Within PBE0-D3(BJ)//ωB97X-D3(BJ), the process PtCl(g) + e⁻ → Pt⁺(g) + Cl(g) + 2e⁻ (remark: not checked against measurements) is found to have a thermochemical reaction threshold ΔE(0 K) of 12.33 eV.
the gas-phase dissociative electron attachment e⁻ + Mo(MeCp)(CO)2 → Mo(CO)2 + MeCp⁻ was studied in B2GP-PLYP-D3(BJ)//ωB97X-D3(BJ) (remark: not checked against measurements; a ground state's spin is unsure), where its thermochemical reaction threshold ΔE(0 K) equals 2.96 eV.
the gas-phase dissociative ionization e⁻ + Mo(EtCp)2H → Mo(EtCp)2⁺ + H + 2 e⁻ was studied in ωB97M-V//ωB97X-D3(BJ) (remark: not checked against measurements), where its thermochemical reaction threshold ΔE(0 K) equals 8.29 eV.
the dissociative attachment process e + SbHBr2 → H + SbBr2⁻ in the gas phase was studied in CCSD(T)//ωB97X-D3(BJ) (remark: not checked against measurements; a ground state's spin is unsure), where its thermochemical reaction threshold ΔE(0 K) equals 0.58 eV.